Relaxed structures from a DFT study of Zn on Hf's site in free-standing monolayer 1T-HfS2

They can include metastable forms and reference structures, such as a clean host or a free molecule. Learned potentials proposed many of the starting structures, and made any amorphous part.

A slab (Hf35S72Zn, charge +1, net moment 1 μB), relaxed in r2SCAN+rVV10:
108
Lattice="21.7999 0 0 -10.8999 18.8793 0 0 0 19" pbc="T T F"
S 2.393 1.87 7.765
S 12.702 13.57 7.809
S 10.833 16.675 7.83
S -7.207 16.807 7.793
S 9.114 1.044 7.939
S 5.596 1.064 7.896
S 3.485 3.665 7.888
S 9.065 7.309 7.926
S -0.038 10.462 7.944
S 3.6 10.471 7.898
S 7.275 10.475 7.866
S 10.899 10.473 7.906
S 14.538 10.467 7.923
S -5.44 13.603 7.87
S -1.814 13.62 7.907
S 1.803 13.639 7.9
S 5.449 13.66 7.891
S 9.091 13.674 7.915
S -3.583 16.784 7.885
S 0.017 16.787 7.919
S 3.647 16.8 7.936
S 12.737 1.056 7.963
S 16.386 1.066 8.04
S 7.228 4.157 7.971
S 10.91 4.185 7.951
S 14.565 4.187 8.013
S 5.349 7.268 7.979
S 12.723 7.319 7.957
S 16.37 7.32 8.019
S -3.629 10.457 7.964
S 7.289 16.822 7.997
S 18.207 4.195 8.119
S -1.806 7.308 8.077
S 1.811 7.273 8.075
S 20.082 1.068 8.205
S 0.033 4.18 8.256
Hf 12.714 15.676 9.134
Hf 3.743 0.034 9.205
Hf 9.09 9.427 9.342
Hf 5.485 9.492 9.278
Hf 3.636 12.602 9.308
Hf 7.274 12.618 9.301
Hf 10.888 12.579 9.337
Hf 14.537 12.576 9.329
Hf -5.436 15.714 9.253
Hf -1.8 15.722 9.341
Hf 9.124 3.13 9.372
Hf 12.734 3.138 9.411
Hf 7.265 6.278 9.367
Hf 10.902 6.285 9.385
Hf 14.527 6.291 9.434
Hf 12.713 9.438 9.359
Hf 16.337 9.434 9.405
Hf 1.76 9.5 9.356
Hf -3.634 12.584 9.353
Hf -0.006 12.609 9.354
Hf 1.831 15.737 9.353
Hf 5.451 15.751 9.376
Hf -3.565 18.838 9.373
Hf 0.04 18.866 9.378
Hf 3.661 18.876 9.411
Hf 5.527 3.066 9.481
Hf 16.351 3.137 9.502
Hf 18.148 6.289 9.531
Hf -1.848 9.449 9.457
Hf 9.087 15.754 9.456
Hf 7.307 18.87 9.494
Hf 19.965 3.136 9.613
Hf -0.056 6.319 9.578
Hf 3.606 6.504 9.604
Hf 1.729 3.172 9.871
S -9.374 18.063 10.024
Zn 21.301 0.265 10.063
S 5.45 11.526 10.739
S -7.299 14.738 10.677
S 10.999 14.701 10.748
S -5.494 17.826 10.712
S 7.318 2.037 10.849
S 10.894 2.084 10.83
S 5.406 5.192 10.794
S 9.059 5.236 10.81
S 12.687 5.245 10.845
S 7.243 8.398 10.761
S 10.88 8.399 10.797
S 14.505 8.415 10.836
S 9.074 11.54 10.754
S -5.47 11.576 10.794
S -1.822 11.583 10.819
S 1.83 11.558 10.785
S 12.715 11.556 10.769
S 7.244 14.624 10.804
S -3.657 14.704 10.754
S 0.008 14.677 10.791
S 3.63 14.658 10.783
S -1.79 17.791 10.812
S 1.813 17.804 10.821
S 3.706 1.957 10.909
S 14.501 2.079 10.881
S 16.306 5.257 10.924
S -3.663 8.446 10.898
S 0.013 8.476 10.903
S 3.65 8.506 10.881
S 5.403 17.79 10.863
S 18.117 2.076 10.984
S -1.856 5.317 11.02
S 1.882 5.333 11.028
S 8.913 17.684 11.045
S -0.056 2.236 11.235

A slab (Hf35S72Zn, charge +2), relaxed in HSE06:
108
Lattice="21.8967 0 0 -10.9484 18.9631 0 0 0 19" pbc="T T F"
S 2.419 1.95 7.669
S 5.64 1.073 7.831
S -7.269 16.805 7.785
S 3.517 3.709 7.883
S 3.631 10.525 7.938
S 7.33 10.531 7.935
S -5.467 13.617 7.908
S 12.765 13.57 7.867
S -1.815 13.669 7.931
S 1.825 13.708 7.934
S 5.499 13.743 7.944
S -3.584 16.846 7.877
S 9.156 1.054 7.976
S 12.799 1.073 8.047
S 7.256 4.166 8.016
S 10.959 4.206 8.043
S 5.384 7.313 8.026
S 9.111 7.338 8.01
S -3.653 10.481 8.026
S -0.04 10.506 7.981
S 10.954 10.517 8.01
S 14.597 10.481 8.013
S 9.166 13.799 8.036
S 0.032 16.87 7.953
S 3.684 16.899 7.998
S 14.625 4.206 8.134
S -1.835 7.333 8.141
S 1.812 7.315 8.106
S 12.776 7.346 8.072
S 16.428 7.339 8.121
S 7.394 16.919 8.116
S 11.133 17.068 8.057
S 16.462 1.081 8.166
S 18.262 4.217 8.231
S -0.016 4.193 8.291
S 20.131 1.086 8.368
Hf 3.784 0.045 9.009
Hf 12.859 15.56 9.204
Hf -5.424 15.771 9.229
Hf 5.508 9.541 9.327
Hf 3.659 12.666 9.339
Hf 7.307 12.669 9.342
Hf 9.151 3.134 9.432
Hf 7.291 6.299 9.421
Hf 9.126 9.452 9.429
Hf 1.771 9.552 9.386
Hf -7.245 12.555 9.404
Hf -3.626 12.63 9.382
Hf 10.924 12.596 9.444
Hf 0.007 12.663 9.379
Hf -1.793 15.783 9.351
Hf 1.839 15.81 9.389
Hf 5.463 15.838 9.427
Hf -3.579 18.905 9.373
Hf 0.036 18.95 9.425
Hf 14.614 0.006 9.507
Hf 5.536 3.076 9.488
Hf 12.775 3.15 9.515
Hf 10.941 6.299 9.486
Hf 16.427 9.448 9.493
Hf -1.847 9.491 9.506
Hf 12.768 9.457 9.479
S -9.708 18.14 9.524
Hf 18.26 0.018 9.64
Hf 16.402 3.162 9.631
Hf 14.582 6.313 9.554
Hf 18.226 6.32 9.629
Hf -0.058 6.357 9.615
Hf 3.614 6.553 9.623
Hf 9.084 15.825 9.623
Hf 20.025 3.181 9.721
Hf 1.722 3.191 9.825
Zn 21.287 0.351 10.348
S -5.581 17.919 10.624
S -7.271 14.794 10.73
S 3.653 1.833 10.811
S 5.396 5.181 10.808
S 7.258 8.425 10.818
S 1.848 11.617 10.811
S 5.483 11.595 10.778
S 9.101 11.594 10.833
S 0.009 14.743 10.812
S 3.656 14.726 10.818
S -3.669 14.777 10.758
S 11.094 14.789 10.808
S -1.829 17.86 10.824
S 7.303 2.015 10.86
S 10.911 2.075 10.896
S 9.068 5.242 10.876
S 10.913 8.43 10.893
S 0.029 8.515 10.937
S 14.578 8.455 10.941
S 3.665 8.551 10.914
S -5.462 11.629 10.866
S -1.813 11.641 10.853
S 12.787 11.61 10.857
S 7.28 14.698 10.889
S 1.799 17.87 10.875
S 14.544 2.082 10.988
S 1.903 5.33 11.023
S 12.725 5.261 10.95
S 16.38 5.292 11.037
S -3.66 8.497 10.977
S 5.403 17.85 10.953
S 18.191 2.109 11.116
S -1.845 5.37 11.1
S 8.913 17.757 11.219
S -0.015 2.324 11.331

A slab (Hf35S72Zn, charge +1, net moment 1 μB), relaxed in HSE06:
108
Lattice="21.8967 0 0 -10.9484 18.9631 0 0 0 19" pbc="T T F"
S 2.415 1.874 7.763
S 12.761 13.619 7.845
S -7.23 16.859 7.816
S 5.624 1.062 7.909
S 3.502 3.652 7.89
S 3.621 10.522 7.943
S 7.31 10.525 7.911
S 10.947 10.519 7.949
S -5.459 13.653 7.907
S -1.819 13.676 7.944
S 1.814 13.698 7.937
S 5.477 13.721 7.93
S 10.901 16.77 7.882
S -3.594 16.85 7.911
S 0.019 16.858 7.948
S 9.154 1.047 7.96
S 12.793 1.062 7.989
S 7.259 4.178 7.995
S 10.959 4.207 7.978
S 14.629 4.208 8.044
S 5.372 7.315 8.021
S 9.103 7.346 7.962
S 12.779 7.353 7.993
S -3.642 10.501 8.005
S -0.035 10.511 7.985
S 14.604 10.507 7.961
S 9.134 13.74 7.963
S 3.666 16.874 7.966
S 7.331 16.895 8.037
S 16.456 1.073 8.071
S 18.283 4.22 8.148
S -1.813 7.345 8.112
S 1.828 7.315 8.115
S 16.443 7.354 8.055
S 20.146 1.08 8.234
S 0.032 4.204 8.272
Hf 3.762 0.022 9.204
Hf 12.788 15.723 9.168
Hf 5.514 9.545 9.324
Hf 3.656 12.663 9.346
Hf 7.311 12.678 9.34
Hf -5.453 15.777 9.279
Hf 14.624 -0.001 9.436
Hf 9.162 3.144 9.39
Hf 12.789 3.152 9.436
Hf 7.296 6.306 9.395
Hf 10.949 6.312 9.414
Hf 9.132 9.469 9.382
Hf 12.77 9.477 9.397
Hf 16.413 9.472 9.442
Hf 1.769 9.551 9.397
Hf -3.646 12.636 9.39
Hf 10.937 12.633 9.376
Hf 14.607 12.62 9.36
Hf -0.003 12.667 9.391
Hf -1.803 15.79 9.37
Hf 1.841 15.808 9.38
Hf 5.476 15.823 9.406
Hf -3.579 18.917 9.388
Hf 0.04 18.951 9.398
Hf 5.551 3.069 9.493
Hf 16.423 3.153 9.53
Hf 14.591 6.318 9.464
Hf -1.853 9.49 9.495
Hf 9.128 15.828 9.504
Hf 7.331 18.959 9.529
Hf 20.052 3.153 9.634
Hf -0.053 6.347 9.603
Hf 18.23 6.317 9.56
Hf 3.625 6.557 9.648
Hf 1.743 3.185 9.864
S -9.419 18.124 10.01
Zn 21.391 0.255 10.093
S -7.321 14.795 10.707
S -5.52 17.906 10.721
S 10.938 2.093 10.846
S 5.424 5.207 10.806
S 9.097 5.254 10.831
S 7.277 8.431 10.795
S 10.929 8.431 10.828
S -5.492 11.624 10.827
S 1.84 11.615 10.821
S 5.478 11.586 10.777
S 9.116 11.591 10.791
S 12.776 11.604 10.802
S 0.011 14.746 10.819
S 3.648 14.73 10.812
S 7.276 14.695 10.839
S -3.668 14.769 10.781
S 11.055 14.764 10.78
S -1.799 17.873 10.83
S 1.819 17.887 10.841
S 3.72 1.952 10.906
S 7.348 2.042 10.861
S 14.563 2.09 10.903
S 12.741 5.266 10.869
S 14.571 8.448 10.868
S -3.677 8.48 10.93
S 0.016 8.509 10.933
S 3.668 8.559 10.927
S -1.825 11.633 10.854
S 5.42 17.872 10.889
S 18.198 2.093 11.01
S -1.86 5.34 11.042
S 1.896 5.348 11.039
S 16.379 5.28 10.95
S 8.936 17.765 11.085
S -0.048 2.252 11.237

A slab (Hf35S72Zn), relaxed in HSE06:
108
Lattice="21.8967 0 0 -10.9484 18.9631 0 0 0 19" pbc="T T F"
S 10.998 16.638 7.661
S 2.054 1.308 7.926
S 9.104 13.647 7.905
S 12.805 13.623 7.94
S -7.237 16.885 7.922
S 5.548 1.105 8.032
S 7.301 10.535 8.047
S 10.958 10.515 8.024
S 14.626 10.486 8.05
S -5.441 13.67 7.997
S -1.815 13.679 8.044
S 1.812 13.681 8.044
S 5.454 13.673 8.007
S -3.615 16.873 8.014
S 7.187 16.949 7.987
S 9.148 1.078 8.065
S 12.76 1.083 8.091
S 16.384 1.111 8.127
S 7.317 4.233 8.089
S 10.969 4.221 8.109
S 1.793 7.333 8.146
S 16.459 7.323 8.148
S 5.482 7.38 8.095
S 9.137 7.373 8.079
S 12.796 7.356 8.099
S -3.629 10.492 8.085
S -0.004 10.499 8.096
S 3.639 10.51 8.069
S -0.005 16.87 8.052
S 3.606 16.888 8.051
S 3.626 4.233 8.17
S 14.631 4.205 8.172
S -1.805 7.311 8.181
S -0.11 4.094 8.352
S 18.381 4.1 8.355
Zn -10.307 18.65 8.633
S 20.348 0.615 8.927
Hf 9.145 15.791 9.149
Hf -9.109 15.834 9.296
Hf 3.648 0.024 9.413
Hf -7.291 12.652 9.416
Hf 10.98 12.656 9.394
Hf -5.468 15.811 9.397
Hf 5.441 15.752 9.408
Hf 7.281 0.012 9.48
Hf 10.896 0.003 9.514
Hf 14.474 0.007 9.528
Hf 5.475 3.172 9.514
Hf 9.12 3.171 9.526
Hf 7.307 6.33 9.525
Hf 10.947 6.334 9.529
Hf -5.463 9.477 9.529
Hf 1.834 9.468 9.537
Hf 5.479 9.473 9.508
Hf 9.133 9.497 9.481
Hf 12.786 9.487 9.488
Hf -3.65 12.633 9.475
Hf -0.013 12.624 9.491
Hf 3.634 12.622 9.475
Hf 7.304 12.642 9.457
Hf -1.834 15.796 9.469
Hf 1.799 15.783 9.468
Hf 12.765 3.182 9.575
Hf 0.029 6.309 9.649
Hf 3.664 6.298 9.558
Hf 14.6 6.326 9.571
Hf 18.262 6.291 9.611
Hf -1.824 9.46 9.556
Hf 7.006 18.919 9.602
Hf 1.794 3.123 9.749
Hf 16.436 3.187 9.667
Hf -1.713 3.171 10.086
S 9.256 18.205 10.539
S 10.894 14.849 10.72
S -9.166 17.905 10.663
S -7.324 14.766 10.795
S 7.386 14.834 10.77
S 7.316 2.096 10.944
S 7.321 8.459 10.938
S 10.953 8.462 10.933
S -5.484 11.608 10.907
S -1.83 11.603 10.94
S 1.829 11.602 10.935
S 5.496 11.629 10.905
S 9.15 11.642 10.868
S 12.762 11.638 10.872
S -0.01 14.744 10.912
S 3.65 14.741 10.89
S -3.671 14.754 10.88
S -5.469 17.888 10.859
S -1.831 17.891 10.925
S 1.793 17.878 10.948
S 3.737 2.032 10.979
S 10.932 2.095 10.967
S 14.547 2.069 11.01
S 5.514 5.273 10.975
S 9.133 5.28 10.962
S 12.76 5.283 10.994
S -3.652 8.445 10.998
S 0.013 8.455 11.011
S 3.678 8.467 10.965
S 14.587 8.459 10.965
S 5.377 17.807 10.994
S 18.141 2.01 11.132
S 1.891 5.334 11.058
S 16.402 5.29 11.059
S -1.823 5.384 11.203
S 0.148 2.305 11.339

A slab (Hf35S72Zn), relaxed in HSE06:
108
Lattice="21.8967 0 0 -10.9484 18.9631 0 0 0 19" pbc="T T F"
S 12.79 13.646 7.849
S 10.858 16.709 7.756
S 2.397 1.8 7.911
S 7.291 10.496 7.922
S 10.947 10.493 7.922
S 9.089 13.637 7.878
S -5.455 13.686 7.944
S 5.454 13.694 7.931
S 7.264 16.908 7.943
S -7.238 16.958 7.892
S 5.596 1.043 8.037
S 9.149 1.042 8.002
S 12.791 1.056 7.992
S 16.466 1.072 8.043
S 3.481 3.586 7.966
S 7.253 4.175 8.044
S 10.959 4.201 7.991
S 14.639 4.206 8.038
S 9.098 7.334 7.978
S 12.787 7.346 7.991
S -3.634 10.511 8.041
S -0.035 10.509 8.036
S 3.611 10.509 7.988
S 14.619 10.515 7.973
S -1.826 13.679 7.991
S 1.802 13.688 7.97
S -3.612 16.858 7.975
S 0.006 16.853 7.979
S 3.647 16.861 7.962
S 5.36 7.306 8.074
S 16.462 7.353 8.071
S 20.232 1.056 8.237
S 18.317 4.212 8.154
S -1.794 7.345 8.155
S 1.841 7.312 8.185
S 0.075 4.21 8.328
Hf 12.67 15.891 9.128
Hf 10.948 12.66 9.299
Hf 9.173 15.829 9.259
Hf 3.722 0 9.443
Hf 9.171 3.143 9.418
Hf 12.805 3.148 9.434
Hf 7.299 6.305 9.432
Hf 10.956 6.318 9.418
Hf 5.523 9.548 9.364
Hf 9.137 9.48 9.382
Hf 12.776 9.493 9.379
Hf -3.669 12.644 9.437
Hf -0.013 12.673 9.436
Hf 3.656 12.661 9.375
Hf 7.317 12.682 9.355
Hf 14.564 12.687 9.373
Hf -5.5 15.784 9.354
Hf -1.82 15.796 9.414
Hf 1.846 15.809 9.4
Hf 5.499 15.807 9.391
Hf 0.043 18.948 9.42
Hf 3.697 18.951 9.415
Hf 16.448 3.135 9.509
Hf 14.603 6.317 9.461
Hf -1.861 9.49 9.542
Hf 16.399 9.493 9.459
Hf 1.765 9.553 9.454
Hf -3.589 18.917 9.453
Hf 7.383 18.934 9.48
Hf 5.557 3.052 9.564
Hf 20.087 3.117 9.636
Hf 18.238 6.309 9.58
Hf -0.048 6.338 9.663
Hf 3.636 6.569 9.733
Hf 1.758 3.182 9.968
Zn 21.535 0.105 10.057
S -9.243 18.051 10.513
S -7.376 14.811 10.712
S 10.988 14.774 10.697
S 7.296 8.438 10.822
S 10.941 8.434 10.824
S -5.512 11.624 10.846
S 5.477 11.586 10.806
S 9.138 11.596 10.772
S 12.746 11.611 10.783
S 3.656 14.738 10.822
S 7.303 14.712 10.775
S -3.678 14.772 10.83
S -5.466 17.885 10.845
S 1.844 17.893 10.85
S 7.38 2.051 10.922
S 10.962 2.097 10.864
S 14.584 2.081 10.889
S 5.443 5.222 10.864
S 9.118 5.259 10.855
S 12.755 5.261 10.868
S 16.384 5.26 10.947
S 14.563 8.444 10.868
S -1.836 11.636 10.897
S 1.838 11.623 10.865
S 0.014 14.753 10.855
S -1.772 17.874 10.875
S 5.451 17.87 10.857
S 3.757 2.031 11.046
S 18.212 2.059 10.982
S -3.686 8.467 10.954
S 0.008 8.513 10.986
S 3.673 8.576 10.992
S 8.955 17.694 10.979
S -1.86 5.308 11.068
S 1.895 5.365 11.119
S -0.044 2.183 11.244

A slab (Hf35S72Zn, charge -1, net moment 1 μB), relaxed in HSE06:
108
Lattice="21.8967 0 0 -10.9484 18.9631 0 0 0 19" pbc="T T F"
S 20.043 1.072 8.05
S 7.299 4.213 8.05
S 14.596 4.213 8.049
S 10.949 16.809 8.043
S 5.479 1.043 8.064
S 9.125 1.043 8.065
S 12.771 1.043 8.065
S 16.416 1.044 8.063
S 1.85 1.069 8.052
S -0.001 4.227 8.064
S 3.645 4.222 8.064
S 10.948 4.21 8.05
S 18.249 4.223 8.062
S -1.817 7.381 8.079
S 1.816 7.381 8.079
S 5.469 7.38 8.065
S 9.121 7.374 8.051
S 12.774 7.374 8.051
S 16.427 7.38 8.064
S -3.643 10.539 8.081
S 0 10.538 8.091
S 3.642 10.539 8.081
S 7.291 10.535 8.066
S 10.948 10.53 8.051
S 14.605 10.535 8.065
S -5.466 13.698 8.082
S -1.823 13.693 8.091
S 1.823 13.693 8.092
S 5.465 13.699 8.082
S 9.113 13.688 8.064
S 12.782 13.688 8.064
S -7.288 16.847 8.064
S -3.649 16.844 8.081
S 0 16.846 8.081
S 3.649 16.844 8.081
S 7.288 16.848 8.064
Hf 3.549 -0.001 9.502
Hf 7.263 0 9.502
Hf 10.949 0 9.503
Hf 14.634 0 9.503
Hf 18.348 0 9.501
Hf -1.774 3.077 9.503
Hf 1.774 3.076 9.503
Hf 5.444 3.143 9.472
Hf 16.452 3.143 9.472
Hf 9.114 3.152 9.482
Hf 12.782 3.152 9.482
Hf -3.632 6.29 9.5
Hf 0 6.289 9.53
Hf 3.632 6.29 9.5
Hf 7.288 6.315 9.483
Hf 10.948 6.319 9.479
Hf 14.608 6.315 9.482
Hf -5.474 9.481 9.503
Hf -1.826 9.471 9.522
Hf 1.827 9.471 9.523
Hf 5.474 9.481 9.504
Hf 9.122 9.491 9.484
Hf 12.774 9.492 9.484
Hf -3.66 12.647 9.524
Hf 0.001 12.643 9.529
Hf 3.661 12.647 9.525
Hf -7.317 12.672 9.504
Hf 7.317 12.672 9.505
Hf 10.948 12.674 9.475
Hf -5.503 15.819 9.532
Hf -1.834 15.81 9.524
Hf 1.835 15.81 9.524
Hf 5.504 15.82 9.533
Hf -9.173 15.886 9.501
Hf 9.173 15.887 9.501
Zn -10.948 18.96 9.49
S 3.659 2.113 10.94
S 7.299 2.118 10.924
S 10.949 2.117 10.925
S 14.598 2.118 10.924
S 18.237 2.115 10.939
S -1.834 5.274 10.94
S 1.835 5.274 10.941
S 5.482 5.263 10.924
S 9.126 5.269 10.915
S 12.772 5.269 10.915
S 16.415 5.264 10.923
S -3.656 8.426 10.94
S 3.657 8.426 10.941
S 7.307 8.423 10.926
S 10.949 8.425 10.917
S 14.591 8.423 10.925
S -5.479 11.583 10.942
S 5.48 11.583 10.942
S 9.133 11.582 10.926
S 12.766 11.582 10.926
S -7.301 14.74 10.941
S 7.304 14.741 10.941
S 10.949 14.736 10.939
S -5.468 17.918 10.941
S -1.823 17.919 10.941
S 1.823 17.919 10.941
S 5.47 17.919 10.94
S 9.099 17.893 10.949
S 0 2.152 10.957
S 0.001 8.431 10.955
S -1.826 11.588 10.956
S 1.828 11.588 10.956
S -3.648 14.749 10.956
S 3.65 14.75 10.956
S 0.001 14.753 10.956
S -9.095 17.891 10.952

A slab (Hf35S72Zn, charge -1, net moment 1 μB), relaxed in HSE06:
108
Lattice="21.8967 0 0 -10.9484 18.9631 0 0 0 19" pbc="T T F"
S 0.003 4.274 7.997
S 10.952 16.655 7.98
S 1.753 1.048 8.145
S 5.454 1.041 8.115
S 9.122 1.048 8.121
S 12.773 1.048 8.12
S 16.436 1.043 8.107
S 20.131 1.052 8.122
S 7.307 4.222 8.107
S 10.947 4.216 8.114
S 14.588 4.223 8.104
S 3.691 4.262 8.06
S 18.203 4.265 8.054
S -1.843 7.408 8.107
S 1.843 7.409 8.107
S 5.477 7.391 8.131
S 9.123 7.376 8.127
S 12.773 7.376 8.127
S 16.419 7.391 8.13
S -3.652 10.548 8.149
S 7.292 10.527 8.142
S 10.948 10.516 8.128
S 14.605 10.525 8.141
S 0 10.553 8.147
S -5.469 13.695 8.146
S 5.47 13.695 8.146
S 9.109 13.656 8.122
S 12.789 13.656 8.123
S -3.652 16.846 8.137
S 0 16.848 8.144
S 3.652 16.846 8.135
S -7.295 16.861 8.119
S 7.296 16.858 8.112
S 3.653 10.548 8.15
S -1.825 13.699 8.159
S 1.826 13.699 8.159
Zn 10.946 18.636 9.284
Hf 1.84 3.16 9.388
Hf 20.055 3.156 9.374
Hf 7.264 0 9.545
Hf 14.632 0 9.543
Hf 5.468 3.144 9.52
Hf 16.428 3.145 9.515
Hf 9.12 3.156 9.54
Hf 12.776 3.156 9.539
Hf 0 6.326 9.494
Hf 10.949 12.655 9.542
Hf 12.739 15.849 9.546
Hf 9.161 15.85 9.54
Hf 10.948 0 9.559
Hf 18.34 0 9.56
Hf -3.647 6.323 9.553
Hf 3.648 6.325 9.554
Hf 7.295 6.32 9.554
Hf 10.948 6.321 9.556
Hf 14.602 6.32 9.553
Hf -5.48 9.49 9.581
Hf -1.825 9.491 9.574
Hf 1.825 9.491 9.575
Hf 5.481 9.491 9.581
Hf 9.124 9.486 9.567
Hf 12.773 9.486 9.567
Hf -3.66 12.651 9.593
Hf 0 12.655 9.593
Hf 3.661 12.652 9.593
Hf 7.318 12.661 9.574
Hf 14.58 12.66 9.573
Hf -5.503 15.813 9.577
Hf -1.835 15.813 9.586
Hf 1.835 15.813 9.586
Hf 5.504 15.815 9.575
Hf -7.393 18.959 9.58
S 3.618 2.153 10.936
S 18.28 2.152 10.925
S -1.798 5.245 10.929
S 1.798 5.25 10.933
S 9.17 17.899 10.941
S 7.287 2.116 10.973
S 10.948 2.115 10.982
S 14.61 2.116 10.97
S -0.003 2.375 10.993
S 5.468 5.26 10.973
S 9.122 5.26 10.984
S 12.775 5.26 10.983
S 16.429 5.258 10.971
S -3.642 8.417 11.001
S 0 8.413 10.98
S 3.643 8.418 11.002
S 7.302 8.418 11.004
S 10.948 8.417 10.998
S 14.595 8.417 11.003
S -5.475 11.583 11.016
S -1.825 11.589 11.019
S 1.826 11.59 11.019
S 5.476 11.584 11.017
S 9.132 11.581 11.001
S 12.765 11.58 11.001
S -7.306 14.742 10.993
S 7.309 14.747 10.991
S 10.947 14.737 10.986
S -3.657 14.761 11.016
S 0 14.762 11.02
S 3.659 14.763 11.015
S -9.163 17.886 10.955
S -5.49 17.928 10.991
S -1.834 17.929 10.994
S 1.834 17.929 10.994
S 5.495 17.931 10.984

A slab (Hf35S72Zn, charge -2), relaxed in r2SCAN+rVV10:
108
Lattice="21.7999 0 0 -10.8999 18.8793 0 0 0 19" pbc="T T F"
S 1.839 1.061 8.048
S 19.962 1.062 8.047
S 7.268 4.196 8.04
S 10.9 4.192 8.038
S 14.533 4.196 8.039
S 9.081 7.344 8.039
S 12.719 7.343 8.039
S 10.9 10.487 8.04
S 10.9 16.755 8.048
S 5.456 1.04 8.056
S 9.085 1.038 8.057
S 12.715 1.038 8.057
S 16.344 1.04 8.056
S 0 4.209 8.061
S 3.629 4.205 8.056
S 18.172 4.205 8.056
S -1.806 7.349 8.078
S 1.807 7.349 8.078
S 5.442 7.349 8.057
S 16.358 7.349 8.057
S -3.624 10.494 8.078
S 0 10.492 8.09
S 3.624 10.494 8.078
S 7.257 10.492 8.058
S 14.543 10.492 8.057
S -5.439 13.64 8.078
S -1.814 13.633 8.09
S 1.814 13.633 8.09
S 5.439 13.64 8.078
S 9.073 13.634 8.056
S 12.728 13.634 8.057
S -7.255 16.775 8.062
S -3.632 16.769 8.078
S 0 16.77 8.078
S 3.633 16.77 8.078
S 7.255 16.774 8.062
Zn 0 0 9.505
Hf 3.534 0 9.5
Hf 7.23 0 9.5
Hf 10.9 0 9.5
Hf 14.571 0 9.5
Hf 18.267 0.001 9.499
Hf -1.767 3.06 9.499
Hf 1.767 3.06 9.499
Hf 5.42 3.129 9.466
Hf 9.074 3.139 9.475
Hf 12.726 3.139 9.474
Hf 16.38 3.13 9.465
Hf -3.615 6.261 9.499
Hf 0 6.259 9.534
Hf 3.615 6.261 9.5
Hf 7.255 6.288 9.475
Hf 10.9 6.293 9.469
Hf 14.544 6.289 9.474
Hf -5.45 9.44 9.5
Hf -1.818 9.427 9.525
Hf 1.819 9.427 9.525
Hf 5.45 9.439 9.5
Hf 9.082 9.452 9.475
Hf 12.718 9.452 9.475
Hf -7.285 12.618 9.5
Hf -3.644 12.591 9.525
Hf 0 12.586 9.531
Hf 3.645 12.59 9.525
Hf 7.285 12.618 9.5
Hf 10.9 12.621 9.467
Hf -5.48 15.75 9.535
Hf -1.826 15.74 9.525
Hf 1.826 15.74 9.525
Hf 5.48 15.75 9.534
Hf -9.134 15.819 9.5
Hf 9.133 15.819 9.499
S 3.645 2.104 10.938
S 7.268 2.109 10.922
S 10.9 2.109 10.922
S 14.533 2.11 10.921
S 18.155 2.104 10.938
S -1.827 5.245 10.943
S 1.827 5.245 10.944
S 5.461 5.239 10.922
S 9.086 5.245 10.91
S 12.714 5.246 10.91
S 16.34 5.239 10.921
S -3.643 8.387 10.943
S 3.643 8.387 10.943
S 7.276 8.385 10.923
S 10.9 8.387 10.911
S 14.524 8.385 10.922
S -5.458 11.53 10.943
S 5.458 11.53 10.943
S 9.093 11.531 10.922
S 12.707 11.53 10.922
S -7.271 14.674 10.944
S 7.272 14.674 10.944
S 10.9 14.671 10.939
S -5.444 17.84 10.944
S -1.814 17.841 10.943
S 1.815 17.841 10.943
S 5.444 17.84 10.943
S 0 2.124 10.952
S 0 8.392 10.961
S -1.819 11.536 10.961
S 1.82 11.536 10.962
S -3.632 14.683 10.961
S 0 14.687 10.962
S 3.633 14.684 10.961
S -9.061 17.818 10.953
S 9.061 17.818 10.953
